Simulation summary

Formula & Symmetry & System & Method & Remark & Result & observed \\
\hline
Tl₂SrSnTe₄ & I4̄2m & - & HSE06 hybrid DFT & - & computed bandgap energy 1.1 eV & - \\
PtZn₂Cu & Cmmm & - & PET-OMat-S (machine-learned potential) & - & bulk modulus B 142 GPa & - \\
Ti₂AgAl₃ & Cmmm & +1.5% biaxial strain in the (010) plane, other dimensions held & PET-OMat-S (machine-learned potential) & - & E_strain 5.239 meV/atom; mean in-plane stress σ_∥ (positive = tensile) 3.300 GPa & - \\
tetragonal silicon disulfide & I4̄2d & +1.6% biaxial strain in the (110) plane & GGA-PBEsol & - & E_strain 1.733 meV/atom; mean in-plane stress σ_∥ (positive = tensile) 0.855 GPa & - \\
TiVNb₂O₈ & Immm & - & SevenNet-0 (machine-learned potential) & - & average volume per atom 12 Å3/atom & - \\
ScPtZn & P6̄2m & - & GGA-PBEsol & - & bulk modulus B 129 GPa & - \\
PtPd2 & P-3m1 & +1% biaxial strain in the (0001) plane & GGA-PBEsol & - & average volume per atom 15 Å3/atom & - \\
Na3NbSe4 & I-43m & - & HSE06 hybrid DFT & - & average volume per atom 26 Å3/atom & - \\
Pb₃Zn₃Te₅Se & Cm & - & HSE06 hybrid DFT & - & computed minimum vertical band gap 1.061 eV & - \\
SrScS₂Cl & C2/m & - & PET-MAD-S 1.6 (machine-learned potential) & - & heat of formation -2.3 eV per atom & - \\
strontium indate (SrIn₂O₄) & Ama2 & - & GGA-PBEsol & without LO-TO splitting & highest phonon wavenumber at q = 0 (without LO–TO splitting) 627 cm⁻¹ & - \\
Ir3Ga & P4/mmm & - & v2-sregTM & - & DOS near E_F (about ±0.2 eV) 0.823 states/eV per atom; mean Fermi velocity ⟨v_F⟩ 4.415 10⁵ m/s & - \\
AgAu3Br3I & Cm & - & GGA-PBEsol & - & average volume per atom 31 Å3/atom & - \\
LiSrP & P6₃/mmc & - & DD-RSH-CAM & - & E_onset (α = 10 μm⁻¹) 2.943 eV; reflectivity R(λ = 589 nm) 24.97 %; n at 589 nm 2.998; absorption index k at 589 nm 0.002; n at 193 nm 1.837; absorption index k at 193 nm 1.587 & - \\
MnFe₂Ni₃ & P2/m & - & r2SCAN meta-GGA & doubtful: it relaxed to a cell whose proportions differ from the given one's by over 8% & average volume per atom 12 Å3/atom & - \\
ordered Mg₀.₂₅Cd₀.₇₅S & I4̄2m & - & HSE06 hybrid DFT & - & computed bandgap energy 2.7 eV & - \\
CaRhSi₅ & P4/mmm & - & GGA-PBEsol & - & lowest q = 0 optical phonon frequency ν_opt (minus sign if imaginary) -169.0 cm⁻¹ & - \\
MgBeZn2Se4 & R3m & - & r2SCAN meta-GGA & without LO-TO splitting & highest phonon wavenumber at q = 0 (without LO–TO splitting) 528 cm⁻¹ & - \\
Sn₄AsSbBr₂ & P2/m & - & r2SCAN+rVV10+SOC & - & average volume per atom 30 Å3/atom & - \\
Ta2O5 & Pmmn & +1.6% biaxial strain in the (100) plane & GGA-PBEsol & - & average κ_L at 300 K 12.84 W m⁻¹ K⁻¹; orientation-averaged phonon thermal conductivity at 300 K for isotopically pure material 12.85 W m⁻¹ K⁻¹ & Ta2O5 (phase not stated): thermal conductivity 0.12 W/(m K) (cross-plane, 0.5-2.0 um sputtered film on silicon) \\
SrCu₂Sn & R3̄m & - & GGA-PBEsol & - & intrinsic resistivity at 300 K 18 micro-ohm cm & - \\
CaSnP₂O₈ & C2/m & - & GGA-PBEsol & - & modulus of rigidity (Hill average) 49.27 GPa; E_VRH 120.5 GPa; Poisson's ratio (Voigt–Reuss–Hill average) 0.223; longitudinal wave speed c_L in a polycrystal 6.020 km/s; polycrystalline shear wave velocity 3.594 km/s & - \\
Pb₇S₅SeTe & R3m & - & PBE0 & - & average volume per atom 28 Å3/atom & - \\
ordered Cd₀.₂₅Zn₀.₅Hg₀.₂₅Se₀.₇₅Te₀.₂₅ & Cm & - & GGA-PBEsol & - & bulk modulus B 53 GPa & - \\